compound & symmetry & case & method & remark & square-wire resistivity at 295 K (5 nm wide) [μΩ cm] & square-wire resistivity at 295 K (10 nm wide) [μΩ cm] & square-wire resistivity at 295 K (20 nm wide) [μΩ cm] \\
\hline
CoYGe$_{2}$ & Cmcm, orthorhombic & (011)-oriented single crystal, current direction [100], completely diffuse boundary scattering at the surfaces & r2SCAN + a Boltzmann size-effect model & not checked against measurements; its bulk resistivity comes from a calculation that missed its lab check & 39.2 & 27.6 & 22.0 \\